DFT results

With DFT-r2SCAN, we obtain for Sr3Tc2O7 (space group No. 139) an electron effective mass m* of 1.70 m_0.

Calculations on Y2Cu4Zn3Al (space group P-4m2) with DFT-r2SCAN yield a bulk elastic modulus of 98 GPa.

Calculations on NiSn4 (space group No. 68) with DFT-r2SCAN yield an interband imaginary permittivity ε″ at 3 eV of 18 and an interband imaginary permittivity ε″ at 5 eV of 4.9.

With DFT-r2SCAN, we obtain for NiHfON (space group P21/m) a volume dependence of the magnetic moment, ∂ln m/∂ln V of 8.65 and a bulk modulus −V(∂P/∂V) of 173 GPa.

Calculations on CoAl12 (space group No. 204) with DFT-r2SCAN yield an elastic constant C11 of 167 GPa, an elastic constant C12 of 60.2 GPa and an elastic constant C44 of 50.7 GPa.

With r2SCAN+rVV10 shifted to the HSE06 gap, we obtain for Na2Mg(H2P2O7)2·4H2O (space group No. 11) a refractive index along a* (λ = 589 nm) of 1.48, a refractive index for 589 nm light polarised parallel to the c-axis of 1.51 and a real part of the refractive index for E ∥ b at 589 nm of 1.52.

Calculations on YIrPtGe2 (space group No. 129) with DFT-r2SCAN yield an electronic density of states N(E_F) with SO coupling of 0.49 per eV per atom.

Calculations on YScRuIn (space group No. 99) with DFT-r2SCAN yield an indium 5s occupation number per atom of 1.2, an occupied In 5s band center relative to the Fermi level of -5.73 eV, an indium 5p occupation number per atom of 2.3 and an occupied In 5p band center relative to the Fermi level of -2.23 eV.

With DFT-r2SCAN, we obtain for Sr2ScGaO5 (space group No. 46) a hole effective mass along [001] of 0.50 m_0 and a b-axis hole effective mass of 1.1 m_0.

Calculations on PdCu2 (space group No. 139) with DFT-r2SCAN yield a bulk elastic modulus of 171 GPa.

Calculations on silica (space group No. 20) with DFT-r2SCAN yield an average Bader charge of Si of 3.37 e and an average Bader charge of O of -1.69 e.

With r2SCAN+rVV10, we obtain for C19H14F3N3 (space group P-1) a volume of 9 Å³/atom.

With DFT-HSE06, we obtain for Rb2Mn(SO4)F3 (space group No. 14) a calculated direct band gap of 3.65 eV.

With r2SCAN+rVV10, we obtain for Tl2CeS3 (space group No. 12) a bulk-to-shear modulus ratio of 2.39, a longitudinal wave velocity of 3.12 km/s, a transverse acoustic velocity of 1.62 km/s, a Debye sound velocity v_D of 1.81 km/s, a Debye temperature θ_D of 179 K and a glass limit of κ_lat of 0.39 W/(m K).

Calculations on CaAc2VO6 (space group No. 14) with DFT-HSE06 yield a calculated direct band gap of 2.84 eV and a calculated band gap in the presence of spin-orbit coupling of 2.82 eV.

With DFT-r2SCAN, we obtain for SrEu2NpO6 (space group No. 12) a G of 38.5 GPa, a Young's modulus of elasticity of 102 GPa, a ν of 0.32, a ρ_calc of 7.47 g/cm³, a bulk modulus −V(∂P/∂V) of 91.6 GPa and a universal elastic anisotropy index of 1.3.